formula  symmetry  functional  result  lab value
NbWB2  I41md, no. 109  r2SCAN meta-GGA  formation energy from the elements -0.64 eV atom⁻¹  -
ZnWN2(11-20) surface  R3m, no. 160  r2SCAN meta-GGA  surface energy per unit area 2.55 J m⁻²  -
Ag2HgMoS4(100) surface  I-42m, no. 121  r2SCAN meta-GGA  surface energy per unit area 0.10 J m⁻²  -
Zn3(PO4)2  P-1, no. 2  r2SCAN meta-GGA  density 4.41 g/cm^3; decomposition energy (negative if stable) 14 meV per atom; energy of cohesion 4.73 eV atom⁻¹  Zn3(PO4)2 (phase not stated): density = 3.83 g/cm³
Zn5CN2  P2221, no. 17  r2SCAN+rVV10  V/N 13.5 A^3/atom  -
Bi2NiHfO6  P-1  r2SCAN+U+rVV10  largest local moment 1.66 Bohr magnetons; magnetic polarization J 0.00 T; magnetic energy difference ΔE = E_other − E_FM (lowest-energy other order) -58 meV per magnetic atom  -
Nb5N4  I4/m, no. 87  r2SCAN meta-GGA  formation energy from the elements -1.13 eV atom⁻¹  -
YNiSi  P-6m2  DFT (PBEsol)  V/N 17.4 A^3/atom  -
zircon-type YAsO4  I41/amd  r2SCAN meta-GGA  high-frequency dielectric constant ε_∞ (r2SCAN) 3.34  -
CdFe2SnO6  Pbcm, no. 57  r2SCAN+U  shear modulus 71 GPa; Young's modulus (Y) 189 GPa  -
YAlAs2  Pmn21  r2SCAN+rVV10  V/N 23.8 A^3/atom  -
Ba4SnC3  P21/m, no. 11  r2SCAN meta-GGA  shear modulus 14 GPa; Young's modulus (Y) 36 GPa  -
MgAu  I41/amd, no. 141  r2SCAN meta-GGA  density 10.50 g/cm^3; decomposition energy (negative if stable) 80 meV per atom; energy of cohesion 3.10 eV atom⁻¹; electronic density of states at the Fermi level N(E_F) 0.27 per eV per atom  -
CuFeO2  Pca21, no. 29  r2SCAN+U  stabilization energy of the most stable spin configuration found, collinear or not, relative to the trial's own configuration 11.9 meV per magnetic atom; stabilisation energy of non-collinear magnetic order at fixed crystal structure 9.2 meV per magnetic atom; relative spin angle θ for the closest neighbors that are not collinear 127 °; energy gain of noncollinear order over the lowest collinear state 11.9 meV per magnetic atom; energy gain of noncoplanar order over the lowest coplanar or collinear state 0.0 meV per magnetic atom; energy gain of the most stable spin configuration, collinear or otherwise, over ferromagnetic alignment 186 meV per magnetic atom  -
MgSnBi2  P2/m, no. 10  r2SCAN+rVV10  formation energy from the elements 0.02 eV atom⁻¹  -
Cs2MgGe4(100) surface  Cmcm, no. 63  r2SCAN meta-GGA  surface energy per unit area 0.25 J m⁻²  -